[GFN1-xTB (tight binding)] 2H-CSi, started as wurtzite: theoretical Eg (direct) = 4.221 eV [expt.: CSi (cubic, F-43m): smallest direct gap 6.0 eV (300 K)]